First-principles data

1. N_O in amorphous In-Ga-Zn-O (In:Ga:Zn = 5:1:3), O site, original bond lengths Ga–O 1.92 Å, Zn–O 2.14 Å, In–O 2.26 and 2.28 Å, E_F at the CBM, referenced to ½N2 and ½O2: HSE06 (relaxed in HSE06) (remark: a learned potential made the glass; not checked against measurements, and a related check on crystals missed; one site in one model) formation energy at charge +1 4.99 eV, formation energy at charge 0 4.84 eV, formation energy at charge -1 3.68 eV
2. LN in R3c, LiNbO3-type phase, stretched in the [0001] direction under uniaxial stress conditions: r2SCAN (remark: past the first instability in r2SCAN) lowest normal-mode frequency of a small supercell at tensile strain ε = 12.5% (centre-of-mass translations omitted, negative for an unstable mode) 2.80 THz, lowest normal-mode frequency of a small supercell at tensile strain ε = 15% (centre-of-mass translations omitted, negative for an unstable mode) 2.31 THz, lowest normal-mode frequency of a small supercell at tensile strain ε = 17.5% (centre-of-mass translations omitted, negative for an unstable mode) 1.62 THz
3. reactant-side complex (gas-phase protolysis, InCl3 + N2H4 → In(NH2NH)Cl2 + HCl), 2S+1 = 1: PBE0-D3(BJ)//ωB97X-D3(BJ) (remark: not checked against measurements) relative enthalpy at 298 K (vs. separated reactants) -124.6 kJ/mol
4. monoclinic (P21/c) Hf0.5Zr0.5O2 with Ti on 18.8% of the cation sites, stress-free, one quasi-random Hf13Zr13Ti6O64 cell: HSE06 (remark: not checked against measurements) pseudocubic lattice parameter, shortest axis 5.084 Å, pseudocubic lattice parameter b_pc, with a_pc ≤ b_pc ≤ c_pc 5.124 Å, maximum pseudocubic lattice parameter 5.294 Å
5. a-InGaZnO4 model prepared by cooling at 3 K/ps, Zn atom (bonded to 4 O; 3.72 Å from the defect) at an O vacancy holding one H (charge -1; as H on metal; the missing O was bonded to 1 In, 1 Ga and 1 Zn; nearest metals In at 1.7 Å, Ga at 1.8 Å, Zn at 2.1 Å, Zn at 2.8 Å and Ga at 3.1 Å): r2SCAN (remark: not checked against measurements; a learned potential made the glass; metals trap two of the electrons, and in HSE06 such forms are almost never as stable as charge +1; without the cell's charged background, about 0.2 eV higher per unit of positive charge; with the core hole its sign may differ) initial-state zinc 1s core-electron binding energy minus its mean value in the film without defects 0.21 eV, initial-state Zn 1s core-level shift (CLS) from the same atom's binding energy in the pristine structure 0.06 eV
6. CNH* → NH* + C* on the Si-terminated (011) surface of MnP-type RhSi (b < a < c): RPBE//rev-vdW-DF2 (remark: the barrier may be too low, as DFT didn't follow the whole path) E_a from the adsorbed reactant 2.39 eV
7. wurtzite AlN doped with 25% B on the cation sites, stress-free, one Al36B12N48 SQS, most favourable unconstrained ferroelectric reversal path identified in a cell of 48 f.u.: LDA (remark: not checked against measurements) polarisation switching barrier 69.8 meV per formula unit
8. amorphous gallium zinc oxide with an atomic Ga:Zn ratio of 1:2, O atom (bonded to 1 Ga and 2 Zn; 2.81 Å from the defect) at an O vacancy (charge +2; the missing O was bonded to 2 Ga and 2 Zn; nearest metals Zn at 1.6 Å, Zn at 2.1 Å, Ga at 2.4 Å, Ga at 2.9 Å and Zn at 3.1 Å): r2SCAN (remark: not checked against measurements; a learned potential made the glass; includes a lasting rearrangement of the glass; without the cell's charged background, about 0.2 eV higher per unit of positive charge; with the core hole its sign may differ) initial-state oxygen 1s core-electron binding energy minus its mean value in the film without defects -0.20 eV, initial-state O 1s core-level shift (CLS) from the same atom's binding energy in the pristine structure 0.30 eV